Calculated properties

crystal  system  theory  remark  ¹⁷O C_Q [MHz]
a-InGaZnO4 (cooling rate 3 K/ps)  O atom (bonded to 1 In, 1 Ga and 1 Zn; 3.13 Å from the defect) at interstitial H (charge -1; as a hydroxyl; nearest metals Zn at 2.4 Å, Ga at 2.5 Å, In at 2.6 Å, In at 2.7 Å and Zn at 3.0 Å)  LAK on r²SCAN geometries  such values missed their lab check; a learned potential made the glass; it may ionize in a larger cell; metals trap two of the electrons, and in HSE06 such forms are almost never as stable as charge +1; includes a lasting rearrangement of the glass  4.05